Simulation summary

| Formula | Symmetry | Case | Theory | Result |
|---|---|---|---|---|
| trigonal Sr3ZrTiRuO9 | P3m1, no. 156 | ε = -2.4% along [0001], all other strain components zero | PBEsol | largest on-site spin moment 1.015 μ_B; strain energy per atom 6.620 meV atom⁻¹; axial stress under uniaxial loading (tensile positive) -7.213 GPa |
| rhombohedral Sc2BiFeO6 | R3, no. 146 | - | LDA | largest on-site spin moment 4.069 μ_B |